| Crystal | Space group | Theory | Result |
|---|---|---|---|
| rhombohedral Bi2S4Sr3Te2 | R-3m | r²SCAN+rVV10 | shear modulus G 23.3 GPa; Young's modulus of elasticity 58.1 GPa; Poisson's ratio (μ) 0.24; density ρ 5.45 g/cc; bulk modulus under hydrostatic loading 36.4 GPa; elastic anisotropy index Aᵁ 0.94 |
| FeNiPt | Amm2 | r2SCAN | elastic stiffness constant C11 284 GPa; elastic stiffness constant C12 187 GPa; elastic stiffness constant C13 168 GPa; elastic stiffness constant C22 283 GPa; elastic stiffness constant C23 182 GPa; elastic stiffness constant C33 274 GPa |
| orthorhombic yttrium copper tin sulfide (YCuSnS3) | Ama2 | r2SCAN | B/G 1.89; v_l 4.01 km/s; transverse sound velocity 2.24 km/s; average elastic wave velocity v_m 2.49 km/s; Debye temperature 264 K; glass limit of κ_lat 0.60 W/(m K) |
| trigonal MoSe2Te4W2 | P3m1 | r²SCAN+rVV10 | density-of-states mass of conduction electrons 1.1 m0; conduction band effective density of states N_c at 300 K 3e+19 cm^-3; CB1–CB2 separation 0.70 eV; hole mass 0.84 m0; m*_DOS,h 1.5 m0; valence-band effective DOS at 300 K 4.8e+19 cm^-3 |